Computed values

Compound; Case; Method; Average bond length for the stretching mode [Å]; Cartesian spring constant between the bonded atoms along the internuclear axis [eV/Å²]; H···O H-bond distance [Å]
α-cristobalite SiO2(101) with 4.9 single silanols per nm²; "band of the O-H stretch of weakly hydrogen-bonded OH bonded to Si (the higher in wavenumber of 2 such; 2 modes per cell) at the reacting site before the step O-H* + SiH2I2 → O-SiH2I* + HI, 1.6 nm² cell"; r2SCAN+rVV10; 0.964; 48.9; 2.55